According to HSE06-D3(BJ)//r2SCAN+rVV10 with a ωB97M-V cluster correction, the reaction Si4H10(g) → Si2H5* + Si2H5* (dissociative adsorption) at two bonded surface atoms (bare Si and bare Si) on Si(110) surface with its remaining dangling bonds terminated by H (surface cell area 1.25 nm²) (remark: not checked against measurements) has an adsorption energy before reaction (negative if bound) of -0.87 eV and a reaction energy (from the separated reactants to the product) of -2.79 eV.